Calculated properties

We ran DFT-PBEsol on NbPt (P2/m) (remark: without LO-TO splitting) and found that its top zone-centre optical mode is 239 1/cm.

We ran PET-OMat-S (machine-learned potential) on Ti2WGe3 (Amm2, orthorhombic) (remark: without LO-TO splitting) and found that its top zone-centre optical mode is 289 1/cm.

When GaV2 (Cmcm, orthorhombic) is calculated with DFT (LDA) (remark: without LO-TO splitting), the top zone-centre optical mode is 342 1/cm.

When indium bismuthide (P4/nmm, tetragonal) (+4.5% biaxial strain parallel to (100), zero out-of-plane strain) is calculated with MACE-MPA-0 (machine-learned potential) (remark: without LO-TO splitting), the top zone-centre optical mode is 111 1/cm.

When MnTa4 (I4/m, tetragonal) is calculated with DFT-PBEsol (remark: without LO-TO splitting), the top zone-centre optical mode is 229 1/cm.

When WTaN2 (P-6m2, hexagonal) (under biaxial strain of -3.6% in the (0001) plane) is calculated with DFT (r2SCAN) (remark: without LO-TO splitting), the top zone-centre optical mode is 554 1/cm.

When tetragonal platinum(II) sulfide (under biaxial strain of +1.5% in the (001) plane) is calculated with GFN1-xTB (tight binding) (remark: doubtful: it relaxed to a cell whose proportions differ from the given one's by over 8%; without LO-TO splitting), the top zone-centre optical mode is 375 1/cm.

We ran SevenNet-0 (machine-learned potential) on HfZn2Se4 (I-42m, tetragonal) (remark: without LO-TO splitting) and found that its top zone-centre optical mode is 224 1/cm.

When BaTeBr6 (C2/m, monoclinic) is calculated with DFT-PBEsol (remark: without LO-TO splitting), the top zone-centre optical mode is 186 1/cm.

We ran rVV10 on C4H5N3O2 (P1) (at 6 GPa) (remark: without LO-TO splitting) and found that its top zone-centre optical mode is 3195 1/cm.

We ran PET-OMAD-S (machine-learned potential) on AlBN2 (R3m, rhombohedral) (cell parameters taken from GaBN2) (remark: without LO-TO splitting) and found that its top zone-centre optical mode is 967 1/cm.

When C7H9N (C2/c, monoclinic) (under an applied pressure of 1.5 GPa) is calculated with rVV10 (remark: without LO-TO splitting), the top zone-centre optical mode is 3086 1/cm.